{"compound": "a (100) superlattice of anatase TiO2 and GeO2", "system": "2 and 1 cation planes in turn, stress-free", "method": "r2SCAN+rVV10", "remark": "not checked against measurements", "energy relative to 0.667 anatase TiO2 + 0.333 rutile GeO2 [meV per formula unit]": 130.0}